Relaxed structures from a DFT study of these cases:
- cleavage on the (111) plane of Pt3Ti (Pm-3m); L12 structure
- the (111) surface of Pt3Ti (Pm-3m); L12 structure, cut between atomic planes 2.26 Å apart, with Pt and Ti outermost on both sides

They can include metastable forms, forms that only their symmetry keeps from distorting, and reference structures, such as a clean host or a free molecule. Many lattices were held, and may come from another functional. Learned potentials proposed many of the starting structures, and made any amorphous part.

A slab (21 Pt and 7 Ti atoms), relaxed in r2SCAN with the first 4 atoms held:
28
Lattice="5.5445 0 0 2.7723 4.8017 0 0 0 26.1" pbc="T T F"
Ti 2.772 1.601 13.04
Pt 5.545 1.601 13.04
Pt 4.159 4.002 13.04
Pt 6.931 4.002 13.04
Pt 5.543 1.63 6.238
Pt 4.188 3.983 6.238
Pt 6.904 3.98 6.238
Ti 2.775 1.599 6.382
Ti 5.545 3.198 8.289
Pt 1.381 0.794 8.537
Pt 4.166 0.794 8.538
Pt 2.773 3.205 8.538
Pt 2.772 0.002 10.79
Pt 1.389 2.398 10.79
Pt 4.157 2.398 10.79
Ti 2.773 4.8 10.793
Pt 1.388 0.805 15.291
Pt 4.155 0.804 15.29
Pt 2.772 3.201 15.291
Ti 5.544 3.204 15.288
Pt 4.164 2.409 17.543
Pt 6.924 2.409 17.542
Pt 5.544 4.799 17.543
Ti 5.544 0.004 17.792
Ti 2.77 1.604 19.698
Pt 5.547 1.573 19.843
Pt 4.13 4.022 19.843
Pt 6.958 4.024 19.843
